Simulation summary

- ordered Li4OBr0.5Cl1.5 (space group Amm2): MACE-MPA-0 (machine-learned potential) volume 14.3 Å³/atom